Crystal; System; Functional; Remark; Result
amorphous In-Zn oxide (In:Zn = 1:5); O atom (bonded to 4 Zn at 1.92 to 2.02 Å) (the higher in coupling of 2 such), defect-free, quenched sample 2; LAK on r²SCAN geometries; "such values missed their lab check; a learned potential made the glass"; NQCC C_Q for ¹⁷O 1.66 MHz
Sb_Sn substitutional impurity in free-standing monolayer SnS with a puckered honeycomb lattice; -; rev-vdW-DF2; such values missed their lab check; "transition level (+/-) above E_v 1.17 eV; transition level (+/-) below E_c 0.33 eV; absolute (+1/-1) transition level (vacuum level = 0) -3.62 eV"